InZn2PN4 in I-4 | HSEsol | volume per atom 11.3 A^3/atom
Sc4In2YLaTe4 in I4mm | r2SCAN+rVV10 (remark: doubtful: it includes the strain energy of another functional's geometry) | ΔH_f -0.76 eV per atom